{"formula": "amorphous InGaZnO4 of low density (5.53 g/cm³)", "case": "In atom (bonded to 6 O; 3.74 Å from the defect) at an O vacancy holding two H (charge 0; as two H on metals; the missing O was bonded to 2 In and 1 Zn; nearest metals In at 2.0 Å, Zn at 2.1 Å, In at 2.1 Å, Zn at 3.6 Å and Zn at 3.6 Å)", "xc": "LAK on r2SCAN geometries", "remark": "such values missed their lab check, which had only other elements; a learned potential made the glass", "quadrupole coupling C_Q of ¹¹⁵In [MHz]": -174}